Calculated properties

Task: estimate the r²SCAN molecular dynamics result for one impact of a neutral 25 eV Ne atom on p(2×2)-reconstructed clean Si(100) with buckled dimers (incident along the normal, on a line that passes 1.79 Å from Si at the top and 0.84 Å from Si 1.4 Å below the top, slab at 0 K) (remark: one trajectory, not a mean).
Answer: kinetic energy of the atoms that stay (at the run's end, after 562 fs) 6.30 eV, gain in potential energy (at the run's end, after 562 fs) 6.85 eV and energy carried off by the damping that stands for the surrounding solid (at the run's end, after 562 fs) 8.93 eV

Q: What does r²SCAN molecular dynamics give for one impact of a neutral 8 eV He atom on bare W(100) (incident along the normal, on a line that passes 1.87 Å from W at the top and 0.60 Å from W 1.5 Å below the top, slab at 0 K) (remark: one trajectory, not a mean)?
A: The kinetic energy of the atoms that stay (at the run's end, after 123 fs) is 0.40 eV, the gain in potential energy (at the run's end, after 123 fs) is 0.26 eV and the energy carried off by the damping that stands for the surrounding solid (at the run's end, after 123 fs) is 0.04 eV.